First-principles data

At the SevenNet-0 (machine-learned potential) level, Zr$_4$CP$_4$ in I4/mmm shows a min. optical phonon freq. at Γ (imag. as negative) of 29.90 cm^-1.
According to optB88-vdW, 2H-germanium (external pressure of 3 GPa) has a min. optical phonon freq. at Γ (imag. as negative) of 46.08 cm^-1.